Calculated properties

crystal, space group, system, method, remark, result
α-quartz SiO2(0001) surface with 9.7 geminal OH groups per nm², -, "etch step (*O)2SiF2 + NH3(g) → (*O)SiF2(NH2) + *OH (NH3 breaking the Si-O back bond), in-plane cell area of 1.44 nm²", HSE06-D3(BJ)//r2SCAN+rVV10 with a ωB97M-V cluster correction, not checked against measurements, E_ads of the reactant (negative if bound) -0.78 eV; reaction energy from separated reactants to product 0.60 eV
amorphous InGaZnO4 with 6.9 OH per nm², -, "reaction OH* + BuSH → SBu* + H2O (BuSH = butanethiol), 1.16 nm² cell", rev-vdW-DF2//r2SCAN+rVV10, not checked against measurements; one patch of a glass that a learned potential made; the slab has a lower form, energy of the adsorbed products relative to the separated reactants -0.57 eV; energy of the separated products relative to the separated reactants -0.43 eV; ΔE_des (gaseous product) 0.14 eV
amorphous HfO2 surface bearing 6.7 OH groups per nm², -, "reaction O-[C3H9Si]* + Hf(OtBu)4 → O-Hf(OtBu)3* + [C3H9Si]OtBu (Hf(OtBu)4 = tetrakis(tert-butoxo)hafnium) at a full inhibitor layer of (dimethylamino)trimethylsilane (bound by SiMe3(NMe2) + H* → SiC3H9* + C2H7N; 2.5 per nm²), 10 Pa gas pressure, 1.19 nm² cell", transition-state theory on HSE06-D3(BJ)//r2SCAN+rVV10, not checked against measurements; crowded by its periodic images; one patch of a glass that a learned potential made; with estimated vibrations, "log k (base 10, k in s⁻¹) for the surface reaction from the adsorbed state at 250 °C -12.6"
*SiCl3CH3 → *CH3 + *SiCl3 on the Si-terminated (111) facet of CoSi2, -, -, rev-vdW-DF2, a structure isn't fully relaxed, "r(C···Si) of the scissile bond in the transition structure 2.74 Å; ν_imag of the transition state (magnitude, slab frozen) 108 cm^-1; net charge on the adsorbate at the saddle point (Bader partitioning) -0.46 e; ZPE correction to Ea,fwd -0.06 eV"
bare molybdenum(110), -, "reaction Ru(EtCp)(dmpd) → C14H19Ru* + H* (by C-H scission; Ru(EtCp)(dmpd) = (2,4-dimethylpentadienyl)(ethylcyclopentadienyl)ruthenium), supercell area of 1.12 nm²", optB88-vdW//r2SCAN+rVV10, r2SCAN+rVV10 missed its lab check on barriers; a lower path may exist; crowded by its periodic images; the adsorbed molecule has a nearly broken bond, activation energy from the adsorbed state 0.88 eV
HfS2 monolayer on a polar CuInP2S6 monolayer, -, "√3×√3 supercell stacked on 1×1 with a 30° rotation, lattice mismatch taken up by the polar layer, whose dipole points towards the HfS2 on its side with Cu", optB86b-vdW, not checked against measurements, VBM relative to the vacuum level above -6.117 eV; energy of the conduction band bottom with the top-side vacuum level set to zero -5.312 eV
the reaction Ru(acac)3(g) + 3/2 CH3OH(g) → Ru(s) + 6 C2H4(g) + 3 CO2(g) + 3/2 HCHO(g), -, acac: acetylacetonate, r2SCAN+rVV10//rev-vdW-DF2, "this method missed its lab check, putting depositions too far uphill", "reaction energy without zero-point or thermal corrections 5.75 eV; ΔG_rxn (200 °C, each gas at 1 bar) -0.81 eV; ΔG_rxn (300 °C, each gas at 1 bar) -2.03 eV; ΔG_rxn (400 °C, each gas at 1 bar) -3.23 eV"
the Ni adatom on Al-terminated CsCl-type NiAl(111), -, "ideal cut, lowest-energy termination", RPBE, the same calculation in r2SCAN missed its lab check on pure metals' adatoms; this ideal face wouldn't be stable in equilibrium, migration energy 1.31 eV
layered hexagonal (held flat) GaN with Nd on 4.17% of the cation sites, -, "stress-free, one quasi-random Ga46Nd2N48 cell", r2SCAN meta-GGA, not checked against measurements, total energy relative to the wurtzite structure 469.8 meV per formula unit
gaseous IrO, -, name: iridium monoxide, PBE0-D3(BJ)//ωB97X-D3(BJ), "not checked against measurements; includes a large, rough spin-orbit shift", anion vertical electron detachment energy (VEDE) 1.98 eV
"OH/H-terminated Si(100)-(2×1) (one of each per dimer, all OH on the same side of the dimer row)", -, "surface Si atom (bonded to H and 2 Si, and to Cl of the adsorbate; 1.5 Å below the adsorbate-free surface's top heavy atom) beside reacted Cl2 (split into 2 × Cl (on Si)), θ = 0.85 nm⁻²", HSE06 ΔSCF on r2SCAN+rVV10 geometries, other products may be lower, Si 2p3/2 XPS peak position on a binding-energy scale zeroed at the adsorbate-free surface's vacuum level and calibrated with one measured line 104.84 eV; ΔEB(Si 2p3/2) relative to the substrate line 1.16 eV
gaseous NbOF3, -, name: trifluorooxoniobium, binary-encounter-Bethe (BEB) theory on Hartree-Fock orbitals with an ωB97M-V threshold, not checked against measurements; Hartree-Fock's electronic state may differ from DFT's, total electron-impact ionization cross section at 200 eV 6.83 Å²; total electron-impact ionization cross section at 500 eV 4.54 Å²; total electron-impact ionization cross section at 1000 eV 2.90 Å²
GaN(0001) with co-adsorbed H on surrounding sites, -, "reaction NH2* + H* → NH* + H2(g) (elimination from an adsorbed fragment; the group's H leaves with the other site's H) at two neighbouring top atoms (Ga-NH2 and Ga-H), H coverage of 3/4 monolayer, surface supercell of 1.05 nm²", r2SCAN+rVV10, the surface rearranged as it relaxed, "d(H–H) at the TS (bond formed) 0.81 Å; R(N-H) in the transition-state geometry, bond broken 1.91 Å; R(Ga-H) in the transition-state geometry, bond broken 1.98 Å; lower bound on ν‡ (imaginary mode, absolute value) 452 cm^-1"
phosphosilicate glass with one P to eight Si (modelled as Si32P4O74), -, "reaction P-O + HCl → P-Cl + H-O of one molecule with one P-O bond, at one 1.56 Å bond picked as typical, with the attacked P bonded to 4 O, and the leaving O to 1 P and 1 Si at an angle of 144° to the bond", rev-vdW-DF2 on r2SCAN+rVV10 geometries, "barely checked against measurements; the glass is a bond-switching model; other bonds change too; probably about 0.2 eV too low, to judge by coupled cluster on molecules; the highest of 2 saddles; a higher saddle may lie on the way", transition state energy ETS (referenced to the free gas and pristine glass) 2.10 eV; activation energy Ea from the lowest-energy pre-reaction state at the bond 2.53 eV
the gas-phase reaction [NbMe5]2 → 2 NbMe5, -, -, PBE0-D3(BJ), not checked against measurements; the dimer is a loose pair, Δ_dissH(298 K) 14.6 kJ mol⁻¹; reaction entropy at 298 K and 1 bar 155 J/(mol K)
gas-phase reaction Zr(MeCp)2Me(OMe) + HF → Zr(MeCp)2F(OMe) + CH4, -, -, r2SCAN-D4//PBE0-D3(BJ), not checked against measurements; the reactants first form a complex; the barrier from the reactants' complex may be much higher, "Δ‡H (one step, 298 K, from separated reactants) -16.5 kJ mol⁻¹"
a free-standing (100) film of 4 cation layers cut from antipolar orthorhombic (Pbca) ZrO2, -, "indexed on a 10.1 × 5.3 × 5.1 Å cell, bare", r2SCAN on r2SCAN+rVV10 geometries, not checked against measurements, "surface energy γ (mean of both faces) 1.9 J/m²; energy with respect to the bulk monoclinic (P21/c) phase 821.2 meV per cation; bulk energy difference ΔE, parent phase minus monoclinic (P21/c) phase 39.8 meV per cation; absolute vacuum-level difference between the two surfaces 0.00 eV"
zinc-blende AlAs, F-43m, "interstitial H, charge -1, C2v symmetry, atom: the defect's H, with 2 Al as neighbours", r2SCAN meta-GGA, the cell may be too small, Al–H–Al valence angle 120 deg
MgHg, #221, r2SCAN lattice parameters and atomic positions, r2SCAN with spin–orbit coupling, -, ⟨vF⟩ 14.6 ×10⁵ m/s
antiparallel bilayer of CdI2-type ZnCl2 on H-MoTe2 in AbA CbA stacking, -, "atomic planes listed from the bottom, A/B/C for anions, layers strained to share one in-plane unit cell", DFT-LDA, not checked against measurements, energy relative to AbA BaC stacking 10.47 meV per unit cell; interlayer spacing d (between the facing atomic planes) 3.334 Å; electrostatic potential step Δφ across the slab (vacuum above minus below) 146.8 mV; interlayer shear mode (SM) frequency for rigid layers 12.9 cm^-1; LB mode frequency (rigid-layer approximation) 27.7 cm^-1
Zr-substituted HfO2 with the tetragonal P42/nmc structure and an Zr cation fraction of 50%, -, "zero external stress, random alloy modelled by one Hf16Zr16O64 SQS", HSE06 on r2SCAN+rVV10 geometries, not checked against measurements, "ΔE_HOMO relative to the polar Pca2_1 phase, aligned at the anions -0.20 eV; ΔEC relative to the polar Pca21 phase (aligned at the anions) 0.03 eV"
gas-phase dissociative ionization e⁻ + Al(CH2tBu)Cl2 → Al(CH2tBu)Cl + Cl⁺ + 2 e⁻, -, -, ωB97M-V//ωB97X-D3(BJ), not checked against measurements, thermochemical threshold at 0 K 18.16 eV
SiBr2Cl2 adsorbed on Si-terminated C54-TiSi2(111), -, -, rev-vdW-DF2, -, "adsorption-induced change in zero-point energy 0.02 eV; Bader charge on the adsorbate (net) -0.04 e; ΔWF on adsorption, 1.36 nm² per adsorbate -0.05 eV; highest harmonic wavenumber of the adsorbate 578 cm^-1"
bixbyite In2O3, #206, "aluminum-on-indium substitution (Al_In), at the In site with 6 O neighbors (average distance 2.18 Å), spin moment 1 μB in the +1 charge state and 0 μB in the 0 charge state, with the +1 charge state in a metastable structure", DD-r2SCAN, such values missed their lab check, "effective vibrational energy ħΩ of the charge +1 state along the +1/0 configuration coordinate 28 meV; Franck–Condon shift dFC in charge state 0, from the geometry of charge state +1 1.36 eV; Huang–Rhys factor for lattice relaxation after the charge-state change +1 → 0, evaluated in charge state 0 36; effective vibrational energy ħΩ of the charge 0 state along the +1/0 configuration coordinate 35 meV; emission linewidth at 0 K for electron capture by the +1 charge state 0.54 eV"